Sb2S3 (space group P21/c) (-0.8% biaxial strain in the (010) plane) was studied in r2SCAN+D3(BJ), where its strain energy equals 0.731 meV atom⁻¹ and its average in-plane stress (tensile positive) equals -0.563 GPa.